[r2SCAN+rVV10 with HSE06 band edges] LaOBr(001) on PbS(100): valence-band edge of LaOBr above that of PbS = -3.44 eV, conduction-band edge of LaOBr above that of PbS = 1.14 eV